DFT results

When Ba$_{3}$P$_{2}$O$_{2}$Se$_{6}$ (P$\bar{3}$m1) is calculated with DFT (PBEsol), the bulk modulus is 32 GPa.

When ScY$_{5}$As$_{3}$Te$_{3}$ (Cm) is calculated with MACE-MPA-0 (machine-learned potential), the bulk modulus is 67 GPa.

When CuPt$_{4}$ (R$\bar{3}$m) is calculated with DFT (PBEsol), the bulk modulus is 266 GPa.

When Ni$_{2}$PtIrZr$_{4}$Ge$_{8}$ (Cm) is calculated with MACE-MPA-0 (machine-learned potential), the bulk modulus is 97 GPa.

When SnPdSc (P$\bar{6}$2m) is calculated with PET-OMAD-S (machine-learned potential), the bulk modulus is 110 GPa.

We ran PET-OMat-S (machine-learned potential) on Ru4GeSi3 (P4/mmm) and found that its bulk modulus is 238 GPa.

We ran DFT (r2SCAN) on W3Ta2MoAl2 (Pm) and found that its bulk modulus is 235 GPa.

When Fe5Ga (Cmmm) is calculated with MACE-MPA-0 (machine-learned potential), the bulk modulus is 174 GPa.

When Co$_{7}$Ir (R$\bar{3}$m) is calculated with SevenNet-0 (machine-learned potential), the bulk modulus is 231 GPa.

When YKTe$_{4}$ (P4/nbm) is calculated with PET-OMat-S (machine-learned potential), the bulk modulus is 26 GPa.

When CsKTl2Se4 (I422) is calculated with DFT (PBEsol), the bulk modulus is 20 GPa.

When Cu$_{2}$PtAgIr$_{8}$ (Imm2) is calculated with DFT (PBEsol), the bulk modulus is 305 GPa.

We ran PET-OMAD-S (machine-learned potential) on Ga$_{3}$AuSc$_{2}$ (P3m1) and found that its bulk modulus is 93 GPa.

We ran DFT (PBEsol) on PtPd$_{3}$Ge$_{2}$ (C2/c) (remark: doubtful: it relaxed to a cell whose proportions differ from the given one's by over 8%) and found that its bulk modulus is 179 GPa.

When CrScSr$_{3}$O$_{6}$ (R$\bar{3}$c) is calculated with MACE-MPA-0+D3(BJ) (machine-learned potential) (remark: not the ground state), the bulk modulus is 112 GPa.

We ran PET-OMAD-S (machine-learned potential) on TaV2Ga (P4/mmm) and found that its bulk modulus is 163 GPa.

We ran MACE-MPA-0 (machine-learned potential) on Ag$_{2}$AuPt (Pmm2) and found that its bulk modulus is 125 GPa.

We ran MACE-MPA-0 (machine-learned potential) on Ru$_{4}$NbTa$_{3}$ (I4/mmm) and found that its bulk modulus is 217 GPa.

We ran DFT (PBEsol) on Zn$_{3}$CdMgTe$_{5}$ (Cm) and found that its bulk modulus is 45 GPa.

When ZnPd$_{2}$Ba$_{6}$ (P$\bar{3}$1m) is calculated with DFT (PBEsol), the bulk modulus is 17 GPa.

When Ga$_{3}$Ba$_{2}$Ge (P6/mmm) is calculated with MACE-MPA-0 (machine-learned potential), the bulk modulus is 35 GPa.

When Bi$_{3}$Pd$_{4}$In (Imm2) is calculated with DFT (PBEsol), the bulk modulus is 105 GPa.

When La$_{4}$SeS$_{3}$ (Pm$\bar{3}$m) is calculated with PET-OMat-S (machine-learned potential), the bulk modulus is 79 GPa.

When Be$_{2}$RaP$_{2}$ (I4/mmm) is calculated with DFT (PBEsol), the bulk modulus is 71 GPa.

We ran DFT (PBEsol) on Al$_{8}$CuRh$_{2}$ (C2/m) and found that its bulk modulus is 127 GPa.

When Al$_{2}$MgSe$_{4}$ (I$\bar{4}$2m) is calculated with DFT (r2SCAN), the bulk modulus is 42 GPa.

When BiCa$_{2}$F (P4/nmm) is calculated with DFT (PBEsol), the bulk modulus is 47 GPa.

We ran MACE-MPA-0 (machine-learned potential) on ZrCu$_{4}$S$_{4}$ (I$\bar{4}$2m) and found that its bulk modulus is 69 GPa.

When Hf3Zr2TiAg6 (Cmm2) is calculated with DFT (PBEsol), the bulk modulus is 128 GPa.

We ran MACE-MPA-0 (machine-learned potential) on LaBaNO (R3m) (remark: doubtful: the cell is unstable against strain in DFT) and found that its bulk modulus is 85 GPa.

We ran PET-OMat-S (machine-learned potential) on V3Mo (Cmcm) and found that its bulk modulus is 191 GPa.

We ran DFT (r2SCAN) on HfRhZn2 (Cmm2) and found that its bulk modulus is 129 GPa.